* Cd2ZnSe2S (Cmc21): r2SCAN+rVV10 shifted to the HSE06 gap calculated excess of the optical onset over the energy gap 0.07 eV, direct absorption edge (α = 10 μm⁻¹) 3.48 eV, direct contribution to the absorption coefficient at 589 nm 1.2 per μm, maximum theoretical PV efficiency for a 0.5-micrometer-thick absorber (direct absorption only) 20.1 %
* AgGe4K3 (Pmmn, #59): r2SCAN shifted to the HSE06 gap calculated excess of the optical onset over the energy gap 0.55 eV, direct absorption edge (α = 10 μm⁻¹) 1.95 eV, maximum theoretical PV efficiency for a 0.5-micrometer-thick absorber (direct absorption only) 16.8 %
* InSe2Y (R-3m, #166): r2SCAN+rVV10 shifted to the HSE06 gap calculated excess of the optical onset over the energy gap 1.01 eV, direct absorption edge (α = 10 μm⁻¹) 2.76 eV, direct contribution to the absorption coefficient at 589 nm 0.081 per μm, maximum theoretical PV efficiency for a 0.5-micrometer-thick absorber (direct absorption only) 8.5 %
* anti-K2NiF4-type Ba4OSb2: r2SCAN+rVV10 shifted to the HSE06 gap calculated excess of the optical onset over the energy gap 0.02 eV, direct absorption edge (α = 10 μm⁻¹) 2.08 eV, direct contribution to the absorption coefficient at 589 nm 10 per μm, maximum theoretical PV efficiency for a 0.5-micrometer-thick absorber (direct absorption only) 31.8 %
* CaHgP2Sr (Cmc21, #36): r2SCAN+rVV10 shifted to the HSE06 gap calculated excess of the optical onset over the energy gap 0.25 eV, direct absorption edge (α = 10 μm⁻¹) 2.20 eV, direct contribution to the absorption coefficient at 589 nm 6.7 per μm, maximum theoretical PV efficiency for a 0.5-micrometer-thick absorber (direct absorption only) 26.0 %
* CoCs2Se4V (Fddd, #70): r2SCAN+rVV10 shifted to the HSE06 gap calculated excess of the optical onset over the energy gap 0.01 eV, direct absorption edge (α = 10 μm⁻¹) 1.58 eV, direct contribution to the absorption coefficient at 589 nm 7.6 per μm, maximum theoretical PV efficiency for a 0.5-micrometer-thick absorber (direct absorption only) 31.4 %
* Bi2Ra2Zn (Ibam, #72): r2SCAN+rVV10 shifted to the HSE06 gap calculated excess of the optical onset over the energy gap 0.08 eV, direct absorption edge (α = 10 μm⁻¹) 1.46 eV, direct contribution to the absorption coefficient at 589 nm 35 per μm, maximum theoretical PV efficiency for a 0.5-micrometer-thick absorber (direct absorption only) 24.0 %
* Nb2Ru3Si2 (R3m, #160): r2SCAN shifted to the HSE06 gap calculated excess of the optical onset over the energy gap 0.56 eV, direct absorption edge (α = 10 μm⁻¹) 2.01 eV, direct contribution to the absorption coefficient at 589 nm 17 per μm, maximum theoretical PV efficiency for a 0.5-micrometer-thick absorber (direct absorption only) 13.8 %